Computed values

r²SCAN+rVV10 gives polar orthorhombic (Pca21) ZrO2 with Se on 1.56% of the anion sites (at zero stress, Zr$_{32}$O$_{63}$Se supercell without domain walls, tensor axes: 1 long axis, 3 along P (P = 0 in fluorite)) (remark: not checked against measurements) a C44 of 81 GPa, a C55 of 87 GPa and a C66 of 120 GPa.

HISS gives H interstitial near Si$_3$N$_4$ on both polar faces of GaN (Si$_3$N$_4$ side of interface 2 between N-polar GaN(000-1) and amorphous Si$_3$N$_4$, depth 2.5 Å, coordinated by 1 N in the +1 charge state and 1 Si in the -1 state) (remark: one site in one model; a metastable level in HSE06; the H stays a proton, with its electrons on the stack's own atoms; its depth differs with its charge; the same calculation in HSE06 missed its lab check) a thermodynamic charge-state transition energy (0/-1) from the valence band top of GaN of 2.99 eV.

HSE06 gives N on O's site in amorphous InGaZnO4 (cooled at 3 K/ps) (at an O site originally bonded to Ga at 1.87 Å, Zn at 2.06 Å, In at 2.12 Å, Fermi level at the conduction band minimum, against ½N2 and ½O2) (remark: a learned potential made the glass; not checked against measurements, and a related check on crystals missed; one site in one model) a formation energy at charge +1 of 5.45 eV and a formation energy at charge -1 of 3.31 eV.

optB88-vdW//rev-vdW-DF2 gives the reaction Me-amd* → CH3NC(CH3)NCH2* + H* on Ru(10-15) (Me-amd: N,N'-dimethylacetamidinate) (remark: not checked against measurements) a Δ$_r$E for separately adsorbed species of -0.10 eV.

rev-vdW-DF2 with HSE06 band edges gives interstitial Cl in beta-Ga2O3 (space group C2/m) (with the pure elements as reservoirs) (remark: a lower state may be missing; not checked against measurements) a formation energy ΔE$_f$ with the Fermi level at the center of the bandgap of 3.63 eV and a stable charge state q at midgap E$_F$ of 1 e.

scalar-relativistic r²SCAN predicts that the isolated neutral Ga–Sr diatomic system (in the lowest electronic state located) has a ΔE from the lowest to the next-lowest electronic configuration found at R = 2.2 Å of 0.89 eV and a ΔE from the lowest to the next-lowest electronic configuration found at R = 2.6 Å of 0.57 eV.

ωB97M-V//ωB97X-D3(BJ) gives gaseous W(O)Me2⁻ (doublet, anion of: dimethyloxotungsten) an E$_{el}$(quartet) − E$_{el}$(doublet) of 0.42 eV.

transition-state theory on r²SCAN+rVV10 gives the reaction O-H* + Ru(dmbd)(CO)3 → O-Ru(CO)3(dmbd·H)* (Ru(dmbd)(CO)3 = tricarbonyl(2,3-dimethylbutadiene)ruthenium) at a full inhibitor layer of bis(dimethylamino)dimethylsilane (bound by SiMe2(NMe2)2 + H* → SiC4H12N* + C2H7N; 2.1 per nm²) on amorphous SiO$_2$ with 4.1×10¹⁴ OH/cm² (supercell area 1.45 nm², p$_{gas}$ = 10 Pa) (remark: not checked against measurements; one patch of a glass that a learned potential made; the product can fall back, so it assumes a further step that takes 1 s; the slab has a lower form; with estimated vibrations) a log10(r$_{net}$ / s⁻¹) per site at 150 °C, competing reactions neglected of -27.6, a log10(r$_{net}$ / s⁻¹) per site at 250 °C, competing reactions neglected of -23.1 and a log10(r$_{net}$ / s⁻¹) per site at 350 °C, competing reactions neglected of -21.3.

r²SCAN+rVV10 gives polar orthorhombic (space group No. 29) ZrO$_2$ with Sc on 6.25% of cation sites, compensating V_O on 1.56% and uncompensated V_O on 3.12% of O sites (zero stress, one Zr$_{30}$Sc$_2$O$_{61}$ special quasirandom structure (SQS)) an effective coordination number of Sc of 6.2, an average bond length of Sc of 2.136 angstrom, an effective coordination number of Zr of 6.4, an average bond length of Zr of 2.139 angstrom, an effective coordination number of O of 3.4 and an average bond length of O of 2.139 angstrom.

RPBE//rev-vdW-DF2 gives the (110) facet of CoSi$_2$, Co/Si-terminated, with adsorbed SiCl (cell cross-section 1.21 nm^2) (remark: not checked against measurements; the surface itself rearranges; at best metastable in rev-vdW-DF2; a forced packing, past saturation) an adlayer energy of formation normalized per adsorbate, 10.7 adsorbates per nm², reference gases SiH$_4$, HCl and H$_2$ of -0.37 eV.

one-shot HSE06 on r²SCAN+rVV10 orbitals and geometries predicts that a vacuum-separated HfO$_2$ (010) slab containing 6 cation planes and constructed from the non-centrosymmetric orthorhombic structure (space group Pca2_1) (polarization axis c, +3% applied biaxial strain, adsorbate-free) (remark: not checked against measurements; it may have no barrier to the lower form; only metastable; the k-mesh can miss a band edge) has a χ (bulk CBM, two-surface average) of 2.70 eV.

TASK on r²SCAN geometries gives InP (F-43m) with C on 6.25% of the P sites (1.2×10²¹ cm⁻³) (periodic array of neutral dopants, at the undoped r2SCAN+rVV10 lattice, no spin-orbit coupling) (remark: not checked against measurements) an E$_V$ − E$_F$ of 0.272 eV and an energy difference between the conduction band edge and the Fermi level (E$_c$ − E$_F$) of 1.846 eV.